MoCr4Pt (space group F-43m, #216), W dopant on a Cr site (W_Cr), 1 out of 16; optB88-vdW; density of states N(E) averaged over approximately EF ± 0.4 eV: 0.960 states/eV per atom
P2S3 (space group Pmn2_1, #31), As dopant on a P site (As_P), 1 out of 16; HSE06+D3; unit-cell edge length a: 10.62 Å; b-axis length: 5.327 Å; cell length c: 4.558 Å; average distance from the dopant site to its 3 nearest neighbors: 2.261 Å; relative change in volume per atom: 0.489 %
Fe3CoNi8 (space group Cmmm), neutral Fe vacancy (next to 1 Co and 11 Ni), 24-atom cell, from the pure elements; r2SCAN meta-GGA; formation energy E_f: 2.22 eV
CaHgO2 (space group P6_3/mmc, #194); HSE06 hybrid DFT; E_form: -1.77 eV per atom
ordered In0.5Ga0.5Se0.75Te0.25 (space group Pm, #6); AK13; electron band mass: 0.26 m₀
Ta3RuSe8 (space group Cm, #8), As dopant on a Se site (As_Se) (site 2 of 4), 1 out of 16; r2SCAN+rVV10; ΔE_sub: 1.64 eV
In2Sb3GaTe9 (space group Cm, #8); rev-vdW-DF2; density of states N(E) averaged over approximately EF ± 0.4 eV: 0.338 states/eV per atom
MnIr2Ni6 (space group P-1, #2); DFT-LDA (remark: not the ground state; doubtful: it includes the strain energy of another functional's geometry); E_form: 0.03 eV per atom